DFT results

## 2H-tungsten(IV) telluride, Na-on-W substitution (Na_W), site fraction 1/8
PET-MAD-S 1.6 (machine-learned potential) results
remark: doubtful: it includes the strain energy of another functional's geometry
ΔE_sub: 0.83 eV

## HfAt4 (P-1), neutral vacant At site (Va_At) (2-fold site), 30-atom supercell, Hf-rich conditions
HSE06+D3(BJ) results
remark: doubtful: it includes the strain energy of another functional's geometry
E_f: 2.00 eV